Computed values

According to r²SCAN, near-interface W_In after H addition in a stack of amorphous Al2O3 on (001)-oriented bixbyite In2O3 (site in bixbyite In2O3, depth 6.6 Å, origin at interface 1) (remark: one site in one model; the passivant doesn't stay bonded at the defect; an unsure charge correction; not checked against measurements) has a binding energy (positive if bound) relative to interstitial H 7.3 Å into the bixbyite In2O3 (Fermi level at the VBM of bixbyite In2O3) of -0.28 eV, a binding energy (positive if bound) relative to interstitial H 7.3 Å into the bixbyite In2O3 (Fermi level at mid-gap of bixbyite In2O3) of -0.28 eV and a binding energy (positive if bound) relative to interstitial H 7.3 Å into the bixbyite In2O3 (Fermi level at the CBM of bixbyite In2O3) of -0.28 eV.